Computed values

- isolated Tc⁰–Cd⁰ atom pair, lowest electronic state found, spin-unrestricted: scalar-relativistic Hartree-Fock (remark: unlike r2SCAN's) twice the total spin projection (2S_z) at 0.45 Å 5, twice the total spin projection (2S_z) at 0.6 Å 3, twice the total spin projection (2S_z) at 0.7 Å 3, twice the total spin projection (2S_z) at 1.4 Å 3, twice the total spin projection (2S_z) at 1.5 Å 3, twice the total spin projection (2S_z) at 1.6 Å 5
- isolated V⁰–Hf⁰ atom pair, lowest electronic state found, spin-unrestricted: scalar-relativistic r2SCAN (remark: spin-contaminated, so the true ground state's may differ) twice the total spin projection (2S_z) at 1.5 Å 1